CuAgHgGeS$_3$Te in P1 by r²SCAN -> ΔE$_f$ -0.3 eV atom⁻¹
BaSrSi in F$\bar{4}$3m by GGA-PBEsol -> bulk modulus K 26 GPa
Hf2Se4BrCl3 in P1 by rVV10 -> orientationally averaged effective hole mass (harmonic average) 1.958 m0, shear modulus (VRH average) 12.79 GPa, polycrystalline Young's modulus (Hill) 33.29 GPa, highest zone-center phonon frequency of the computed cell 293.9 cm^-1, HfSe$_2$Cl$_2$–HfSe$_2$Br$_2$ mixing energy (P$\bar{1}$ endmembers as reference) 0.901 meV per atom, Hill-averaged Poisson ratio 0.302
CaAlAg$_4$ in F$\bar{4}$3m by r²SCAN -> density of states within about 0.2 eV of the Fermi energy 0.417 states/eV per atom, free-carrier plasma energy averaged over all directions 5.261 eV, directionally averaged resistivity–mean free path product 12.62 10⁻¹⁶ Ω m²
MgAgAl in Cmcm, on the lattice of MgCuAl by r²SCAN+D3(BJ) -> density of states within about 0.2 eV of the Fermi energy 0.263 states/eV per atom
NbPd in P4/mmm by SevenNet-0 (machine-learned potential) -> V/N 17 A^3/atom
CsRbSn2O3 in C2 by HSE06 -> calculated bandgap energy 2.2 eV
Hg$_4$SeTe$_3$ in Amm2, cell parameters taken from Cd$_4$SeTe$_3$ by HSE06 -> calculated bandgap energy 0.0 eV
PtRh3 in Pm-3m by HSE06 (remark: without LO-TO splitting) -> top zone-centre optical mode 233 cm^-1
LaMn$_2$AlGaC in P4mm by GGA-PBEsol -> single-crystal elastic constant C13 77.89 GPa, single-crystal elastic constant C33 190.4 GPa, single-crystal elastic constant C44 113.5 GPa, largest on-site spin moment 0.869 Bohr magnetons, Hill-averaged Poisson ratio 0.208, isotropic aggregate V$_P$ 6.429 km/s
Ti$_5$VCN$_5$ in P3m1 by SevenNet-0 (machine-learned potential) -> shear modulus (VRH average) 120.7 GPa, polycrystalline Young's modulus (Hill) 314.0 GPa, single-crystal elastic constant C11 417.3 GPa, single-crystal elastic constant C12 169.2 GPa, single-crystal elastic constant C13 198.1 GPa, single-crystal elastic constant C33 395.4 GPa
WC-type molybdenum monocarbide, (0001) biaxial strain, ε = +1% by HSE03 -> calculated bandgap energy 0.0 eV [measured: unstrained MoC (NaCl type, Fm-3m): band gap = 0 eV (a metal, no gap)]
CsLaLuF7 in Amm2 by GGA-PBEsol -> ΔE$_f$ -3.8 eV atom⁻¹
Rb2PdSSe in Imm2 by r²SCAN+D3(BJ)-ATM -> ΔE$_f$ -1.1 eV atom⁻¹
SnHfO3 in R3m by v2-sregTM -> electron effective mass m* 0.39 m0
LaSc$_3$ in Cmmm by GGA-PBEsol (remark: doubtful) -> ⟨v$_F$⟩ 2.011 10⁵ m/s
Cu2ZnSnS2Te2 in Fmm2, at 8 GPa by N12 -> lowest zone-center optical phonon frequency (negative if imaginary) 35.05 cm^-1
SrLaNi2Sb2 in P-3m1 by HSE06 -> ΔE$_f$ -0.9 eV atom⁻¹
In$_6$P$_2$AsSb$_3$ in P3m1 by GGA-PBEsol -> bulk modulus K 50 GPa
Rb$_4$ZnP$_2$ in R$\bar{3}$m by GGA-PBEsol (remark: without LO-TO splitting) -> top zone-centre optical mode 409 cm^-1
Au$_2$InGaTe$_4$ in P1 by r²SCAN+rVV10 (remark: doubtful: it includes the strain energy of another functional's geometry) -> AuGaTe$_2$–AuInTe$_2$ mixing energy (P1 endmembers as reference) -19.35 meV per atom
BaSr2Tl3S3Cl3 in Cm, +1% biaxial strain in the (001) plane by r²SCAN -> lattice parameter a 7.622 Å, b-axis length 13.20 Å, lattice constant c 8.198 Å, ρ 4.779 g/cm³, mean nearest-neighbour distance 2.999 Å, smallest first-neighbour distance of strontium 2.953 Å
LaRhTe in F-43m, on the lattice of ScRhTe by r²SCAN+SOC -> calculated bandgap energy 0.9 eV
TiCu$_5$ in F$\bar{4}$3m by r²SCAN -> ΔE$_f$ 0.0 eV atom⁻¹